DFT results

With DD-PBE0 on HSE06 geometries, we obtain for the point defect Pd_Si in 4H-silicon carbide (4H, q = -2, S = 1, Si(h) site, approx. C_3v) (remark: the ground state is unsure) a net unpaired spin on all carbon atoms combined of 1.02 electrons, a net unpaired spin on all palladium atoms combined of 0.73 electrons and a net unpaired spin on all silicon atoms combined of 0.24 electrons.